{"compound": "H₂O adsorbed on C₂H₅-precovered Ru(0001) with 5.9 C₂H₅ per nm²", "system": "slab area 1.02 × 10⁻¹⁴ cm² per cell", "method": "rev-vdW-DF2", "remark": "this method missed its lab check on clean surfaces; it binds differently on the clean surface", "weakening of adsorption relative to the clean surface (positive if weaker) [eV]": 0.41}
{"compound": "(CH3)2NNH2 adsorbed on Mo(110) precovered with 1.1 PhMe per nm²", "system": "slab area 1.75 × 10⁻¹⁴ cm² per cell", "method": "rev-vdW-DF2", "remark": "this method missed its lab check on clean surfaces; the clean surface's cell may differ in width", "weakening of adsorption relative to the clean surface (positive if weaker) [eV]": 0.25}